DFT results

intermetallic Zr2Co (110) surface [I4/mcm, #140], terminated by 2 Zr over Zr and, on the other side, terminated by Zr over 2 Co | DFT-r2SCAN | avg. surface energy γ_s 1.94 J/m^2 | average of the principal surface stresses (mean of both faces, tension positive) 1.5 N/m
BaSrZn2O2Se2 [P3m1], (10-10) surface, ending in half a plane of Zn2O2 over BaSe and, on the other side, ending in half a plane of Zn2O2 over SrSe | DFT-r2SCAN | avg. surface energy γ_s 0.47 J/m^2 | average of the principal surface stresses (mean of both faces, tension positive) 0.3 N/m
calcium cobalt phosphide Ca2Co12P7 [P-6, #174], (10-10) facet, terminated by CoP over Co and, on the other side, terminated by Co over P and Ca | DFT-r2SCAN | avg. surface energy γ_s 1.71 J/m^2 | average of the principal surface stresses (mean of both faces, tension positive) 0.8 N/m
fluorite-type PtSn2 (100) surface, terminated by 2 Sn over Pt and, on the other side, terminated by Pt over 2 Sn | DFT-r2SCAN | avg. surface energy γ_s 0.92 J/m^2 | average of the principal surface stresses (mean of both faces, tension positive) -0.2 N/m
Ca6GeO8 [Fm-3m], (100) surface, ending in O over Ca4O2 and, on the other side, ending in Ca2GeO4 over O | DFT-r2SCAN | avg. surface energy γ_s 0.68 J/m^2 | height of occupied surface states above the valence-band maximum (VBM) 0.42 eV | average of the principal surface stresses (mean of both faces, tension positive) 1.5 N/m
Sr3Cu2Sc2O5S2 (101) surface [I4/mmm, #139], terminated by ScO over O and, on the other side, terminated by S over Cu | DFT-r2SCAN | avg. surface energy γ_s 0.88 J/m^2 | surface LUMO depth below the bulk conduction band minimum 0.40 eV | average of the principal surface stresses (mean of both faces, tension positive) 1.0 N/m
Zr3NiIr2GaAl2 (010) surface [Amm2, #38], terminated by Ir over Zr and, on the other side, terminated by Al over ZrNiGa | DFT-r2SCAN | avg. surface energy γ_s 2.14 J/m^2 | average of the principal surface stresses (mean of both faces, tension positive) 0.8 N/m
BiSbS3 (103) surface [Pnma, #62], terminated by S (out of BiSbS) over Sb, BiS, S and S and, on the other side, terminated by S over S, S, BiSb (out of BiSbS) and BiSbS | r2SCAN+rVV10 | avg. surface energy γ_s 0.27 J/m^2 | surface LUMO depth below the bulk conduction band minimum 0.30 eV | average of the principal surface stresses (mean of both faces, tension positive) 0.2 N/m
intermetallic HfNiCuIn (100) surface [F-43m, #216], terminated by a half-occupied layer of NiCu over HfIn | DFT-r2SCAN | avg. surface energy γ_s 2.06 J/m^2 | average of the principal surface stresses (mean of both faces, tension positive) 1.8 N/m
yttrium copper germanide Y2CuGe6 [Amm2, #38], (011) facet, terminated by Ge over Ge and Cu and, on the other side, terminated by Ge over Y, Ge and Ge | DFT-r2SCAN | avg. surface energy γ_s 0.86 J/m^2 | average of the principal surface stresses (mean of both faces, tension positive) 1.1 N/m
intermetallic Sc4RuCu2Ga (10-11) surface [R-3m, #166], terminated by Sc over Cu, Sc and Ru and, on the other side, terminated by Ga over Sc | DFT-r2SCAN | avg. surface energy γ_s 1.72 J/m^2 | average of the principal surface stresses (mean of both faces, tension positive) 1.4 N/m
Ce2WC2 [P42/mnm], (101) surface, ending in half a plane of Ce over C and, on the other side, ending in half a plane of Ce over W | DFT-r2SCAN | avg. surface energy γ_s 1.73 J/m^2 | average of the principal surface stresses (mean of both faces, tension positive) 1.0 N/m
intermetallic Y4Ni3Al (011) surface [Pmm2, #25], terminated by Y over Y and Ni and, on the other side, terminated by Ni over Al | DFT-r2SCAN | avg. surface energy γ_s 1.45 J/m^2 | average of the principal surface stresses (mean of both faces, tension positive) 1.0 N/m
dysprosium copper germanide DyCuGe [P63mc, #186], (0001) facet, terminated by Cu over Ge and, on the other side, terminated by Dy over Ge | DFT-r2SCAN | avg. surface energy γ_s 1.72 J/m^2 | average of the principal surface stresses (mean of both faces, tension positive) 1.2 N/m
SrIrPtSn2 [P4/nmm], (001) surface, ending in half a plane of Sr over Sn and, on the other side, ending in half a plane of Sr over Ir | DFT-r2SCAN | avg. surface energy γ_s 1.11 J/m^2 | average of the principal surface stresses (mean of both faces, tension positive) 0.9 N/m
LaNb2N3 [Immm], (001) surface, ending in half a plane of LaN over NbN | DFT-r2SCAN | avg. surface energy γ_s 1.45 J/m^2 | average of the principal surface stresses (mean of both faces, tension positive) 0.6 N/m
intermetallic Y4PtGa3 (101) surface [Imm2, #44], terminated by Ga over Y and Pt and, on the other side, terminated by Y over Y, Ga, Y and Ga | DFT-r2SCAN | avg. surface energy γ_s 1.43 J/m^2 | average of the principal surface stresses (mean of both faces, tension positive) 1.2 N/m
Y6CrGe2S14 (011) surface [P1, #1], terminated by S over S and Y | DFT-r2SCAN | avg. surface energy γ_s 0.66 J/m^2 | average of the principal surface stresses (mean of both faces, tension positive) 1.5 N/m
ordered InSb0.125As0.875 (111) surface [F-43m, #216], terminated by a half-occupied layer of In over In and, on the other side, terminated by a half-occupied layer of In over SbAs3 | r2SCAN+rVV10 | avg. surface energy γ_s 0.88 J/m^2 | average of the principal surface stresses (mean of both faces, tension positive) 1.0 N/m
intermetallic HoCuIn (0001) surface [P-62m, #189], terminated by Ho3Cu over Cu2In3 and, on the other side, terminated by Cu2In3 over Ho3Cu | DFT-r2SCAN | avg. surface energy γ_s 1.38 J/m^2 | average of the principal surface stresses (mean of both faces, tension positive) 1.3 N/m
niobium ruthenium boride Nb3Ru5B2 [P4/mbm, #127], (210) facet, terminated by 2 B (out of Ru2B2) over Ru and, on the other side, terminated by 2 Ru (out of Ru2B2) over Nb | DFT-r2SCAN | avg. surface energy γ_s 3.13 J/m^2 | average of the principal surface stresses (mean of both faces, tension positive) 1.6 N/m
intermetallic VRu2Ir (001) surface [P1, #1], terminated by RuIr over VIr and, on the other side, terminated by 2 Ru over V | DFT-r2SCAN | avg. surface energy γ_s 2.73 J/m^2 | average of the principal surface stresses (mean of both faces, tension positive) 3.2 N/m
CaLa3O4Se3 [Amm2], (100) surface, ending in CaO over Se and, on the other side, ending in Se over LaO | DFT-r2SCAN | avg. surface energy γ_s 0.67 J/m^2 | average of the principal surface stresses (mean of both faces, tension positive) 0.6 N/m
rhombohedral Ni3Se2 (11-20) surface, terminated by a half-occupied layer of Ni over 2 Se and, on the other side, terminated by a half-occupied layer of Ni over 2 Ni | DFT-r2SCAN | avg. surface energy γ_s 1.11 J/m^2 | average of the principal surface stresses (mean of both faces, tension positive) -0.1 N/m
intermetallic TiRu4Al3 (001) surface [I4/mmm, #139], terminated by 2 Al over 2 Ru and, on the other side, terminated by 2 Ru over TiAl | DFT-r2SCAN | avg. surface energy γ_s 2.72 J/m^2 | average of the principal surface stresses (mean of both faces, tension positive) 0.9 N/m
SrPtAuAl5 [Imm2], (011) surface, ending in half a plane of Sr over Al and Au and, on the other side, ending in half a plane of Sr over Al and Pt | DFT-r2SCAN | avg. surface energy γ_s 1.33 J/m^2 | average of the principal surface stresses (mean of both faces, tension positive) 1.3 N/m
intermetallic HoAu (111) surface [Pm-3m, #221], terminated by Au over Ho and, on the other side, terminated by Ho over Au | DFT-r2SCAN | avg. surface energy γ_s 1.20 J/m^2 | average of the principal surface stresses (mean of both faces, tension positive) 1.6 N/m
ordered IrGe0.75Si0.25 (101) surface [Pm, #6], terminated by Ge over Ge and 2 Ir and, on the other side, terminated by Ge over Si | DFT-r2SCAN | avg. surface energy γ_s 1.82 J/m^2 | average of the principal surface stresses (mean of both faces, tension positive) 2.7 N/m
cadmium indium tin arsenide CdIn2SnAs4 [I-42m, #121], (001) facet, terminated by a half-occupied layer of As over CdSn and, on the other side, terminated by a half-occupied layer of As over 2 In | r2SCAN+rVV10 | avg. surface energy γ_s 0.84 J/m^2 | average of the principal surface stresses (mean of both faces, tension positive) 1.0 N/m
intermetallic CrGa (02-21) surface [R-3m, #166], terminated by 2 Ga over 2 Cr | DFT-r2SCAN | avg. surface energy γ_s 1.49 J/m^2 | average of the principal surface stresses (mean of both faces, tension positive) 0.4 N/m
Zr3Zn3C [Fd-3m], (100) surface, ending in 4 Zr over Zr and, on the other side, ending in Zr over 2 Zn | DFT-r2SCAN | avg. surface energy γ_s 2.10 J/m^2 | average of the principal surface stresses (mean of both faces, tension positive) 1.2 N/m
intermetallic YAu2Ga (10-12) surface [P63/mmc, #194], terminated by 2 Au over YAu and, on the other side, terminated by YAu over 2 Ga | DFT-r2SCAN | avg. surface energy γ_s 1.13 J/m^2 | average of the principal surface stresses (mean of both faces, tension positive) 0.4 N/m